Calculated properties

formula; symmetry; method; remark; B/G ratio; compressional wave velocity [km/s]; shear-wave speed c_s [km/s]; mean sound speed [km/s]; Debye temperature θ_D [K]; minimum lattice thermal conductivity [W/mK]
LaPd₆In; #123; r2SCAN; metallic, and in good metals electrons carry most of the heat; 3.06; 4.24; 2.02; 2.27; 262; 0.69